First-principles data

* La4Pd3Cu (Pmm2): r²SCAN formation energy from the elements -0.67 eV atom⁻¹
* Ba3Hf2O7 (I4/mmm): r2SCAN+U formation energy from the elements -3.61 eV atom⁻¹
* Mg2HgZn2Se5 (I-4m2): r2SCAN+rVV10 formation energy from the elements -0.94 eV atom⁻¹
* Y3TlN (Pm-3m): r²SCAN formation energy from the elements -1.11 eV atom⁻¹
* AgInAl4Se8 (F-43m): r²SCAN formation energy from the elements -0.84 eV atom⁻¹
* CaZnIn (Pnma): r2SCAN+rVV10 formation energy from the elements -0.47 eV atom⁻¹
* Y8TiSi7O28 (P1), non-spin-polarized: r²SCAN formation energy from the elements -3.51 eV atom⁻¹
* Ni2HfSi (Pnma): r²SCAN formation energy from the elements -0.76 eV atom⁻¹